Computed values

Task: estimate the GGA-PBEsol result for Sc2SSeH2 (P-3m1).
Answer: direction-averaged hole mass mh (harmonic mean) 0.137 m_e, isotropic shear modulus μ (Hill approximation) 86.36 GPa, VRH Young's modulus 203.6 GPa, elastic constant C11 219.8 GPa and elastic constant C12 56.71 GPa

Task: estimate the SevenNet-0 (machine-learned potential) result for NdNiSi3 (I4mm).
Answer: cell volume per atom 16.5 Å3/atom